Formula, Space group, System, Functional, Surface formation energy [J/m^2]
Hf8N9, "R-3m, #166", (0001) facet, r²SCAN, 0.25